First-principles data

At the r2SCAN with half a core hole level, an O atom (neighbours Ga at 1.84 Å (which has 4 O), Zn at 1.89 Å (3 O), In at 2.09 Å (4 O); 2.82 Å from the defect) at an O vacancy (charge +2; the missing O was bonded to 1 In, 1 Ga and 1 Zn; nearest metals In at 2.3 Å, Zn at 2.4 Å, Ga at 2.7 Å, Zn at 2.9 Å and Zn at 3.5 Å) in low-density a-InGaZnO₄ model with ρ = 4.75 g·cm⁻³ (remark: such values missed their lab check; a learned potential made the glass; includes a lasting rearrangement of the glass) shows a shift of the onset of the O K-edge absorption (relative to the same atom without the defect) of 0.18 eV and a shift of the centroid of the O K-edge absorption (relative to the same atom without the defect) of -0.04 eV.